Computed values

Sc2AsO2 [I4/mmm]; DFT (r2SCAN); ε2^inter(0.5 eV) 4.7; ε2^inter(0.75 eV) 1.1; ε2^inter(1 eV) 0.46; ε2^inter(1.25 eV) 0.28; ε2^inter(1.5 eV) 0.25; ε2^inter(2 eV) 0.16
HfZrMoCu [F4̄3m, no. 216]; DFT (r2SCAN); Hf 5d partial density of states at the Fermi level per eV per Hf atom 0.66; Zr 4d partial density of states at the Fermi level per eV per Zr atom 0.74; Mo 4d partial density of states at the Fermi level per eV per Mo atom 0.58; Cu 3d partial density of states at the Fermi level per eV per Cu atom 0.16
CaPO₃F·2H₂O [P1̄, no. 2]; r²SCAN+rVV10 shifted to the HSE06 gap; n(589 nm) at 31° from the b axis 1.53; RI at 589 nm (55° from the c axis) 1.54; refractive index at 589 nm in a direction 30° from the a axis 1.56
Pd₁₄SnSb [P4/mmm, no. 123]; DFT (r2SCAN); N(EF) 0.77 per eV per atom
Ca₃Ni₇Sn₂ [R3̄m, no. 166]; DFT (r2SCAN); mean Bader charge on calcium atoms 1.31 e; mean Bader charge on nickel atoms -0.56 e; mean Bader charge on tin atoms 0.00 e
K2AgCeCl8 [P-1]; r²SCAN+rVV10; E above hull 61 meV atom⁻¹; E_coh 3.50 eV atom⁻¹; D_calc 2.82 g/cc
SrCu₃S₃ [P6₃/m, no. 176]; DFT (r2SCAN); product of resistivity and electron mean free path along the least favourable axis 317 ×10⁻¹⁶ Ω m²
KAu₂F₇ [C2/c, no. 15]; DFT (r2SCAN); electron occupation of the 3p subshell per potassium atom 6.0; band center ε_3p − E_VBM of occupied K states -9.89 eV; electron occupation of the 5d subshell per gold atom 8.6; band center ε_5d − E_VBM of occupied Au states -2.75 eV; electron occupation of the 2p subshell per fluorine atom 5.6; band center ε_2p − E_VBM of occupied F states -2.74 eV